DFT results

When substitutional cadmium on the aluminum site in B1 AlAs (1-in-16 replacement) is calculated with PBEsol, the energy of substitution is 0.72 eV.